Computed values

monoclinic Sb2AsPO10 in No. 5, Bi-for-Sb substitution (BiSb), 1 in 4; DFT (PBE); cell length a: 6.959 angstrom; b-axis length: 8.530 angstrom; unit-cell edge length c: 7.266 angstrom; mean dopant–neighbour distance over the 6 closest atoms: 2.137 angstrom; lattice volume change on a per-atom basis: 2.771 %
trigonal Ti4CN3 in No. 164, neutral C vacancy (VC), 32-atom cell; PW91; DOS near E_F (about ±0.4 eV): 0.345 states/eV per atom
Ge2SbBiSe5 in P3m1; rev-vdW-DF2; calculated lowest direct band-gap energy E_dir: 0.221 eV
hexagonal NbWS2Se2 in No. 187, Sb-for-S substitution (SbS), 1 in 8; r2SCAN+D3(BJ); cell length a: 3.305 angstrom; unit-cell edge length c: 12.93 angstrom; mean dopant–neighbour distance over the 3 closest atoms: 2.886 angstrom; lattice volume change on a per-atom basis: 2.402 %
RhSi in P21/c, (001) surface, 5.1 Å film; RPBE; work function φ: 4.45 eV
orthorhombic NbPt2Si3 in No. 26, neutral Si vacancy (VSi) (next to 1 Nb, 5 Pt and 2 Si), 24-atom cell, from the pure elements; r2SCAN meta-GGA; energy of formation: 2.74 eV
trigonal Ti2CrMo3N6 in No. 162; MACE-MPA-0 (machine-learned potential); Hill-averaged shear modulus G_H: 172.9 GPa; VRH-averaged elastic modulus E: 449.1 GPa; highest zone-center phonon frequency of the computed cell: 594.1 cm-1; ΔE_mix vs. P-3m1 CrMoN2 and P-3m1 TiMoN2: -12.79 meV atom⁻¹; Hill-averaged Poisson ratio: 0.299; longitudinal sound velocity v_l (polycrystalline): 9.005 km/s
monoclinic RuCoGeSi(100) slab in No. 4, 4.6 Å film; r2SCAN meta-GGA (remark: doubtful); work function φ: 4.38 eV